Task: estimate the DFT (r2SCAN) result for W_Ti at the coincidence-site interface between C54 TiSi2(001) and WC-structure TaN(0001) terminated by Ta (one solute atom in 1.38 nm², cells matched 7:19 at the surfaces, in-plane twist 4.2°, TaN strains -1.2% and -1.8%, abc setting ordered shortest to longest) (remark: not checked against measurements; an idealized interface, with no sites tried inside the TaN; the host has moments that may be an artifact; the conductor would break within itself first).
Answer: free-surface segregation energy from a substitutional site in bulk TiSi2 (negative if bound) (solute on the TaN fracture surface) 2.61 eV